Calculated properties

initially bare Si(100), with buckled dimers (p(2×2)), then modified (added F: 8.5 per nm²), recoil ejection of SiF2 from the surface, kick along the outward normal to the group SiF2 as a whole, which has 2 Si-Si bonds to the surface and whose Si lies 1.49 Å below the highest atom, 1.18 nm² cell at 0 K
functional: r²SCAN
mean length of its Si-Si bonds to the surface (before the kick): 2.34 Å
mean Si-F bond length within the group (before the kick): 1.60 Å
initial net Bader charge of the group: -0.15 e